Calculated properties

CaPbSn2O6 (Pmc21) / HSE06 hybrid DFT / calculated band-gap energy: 3.14 eV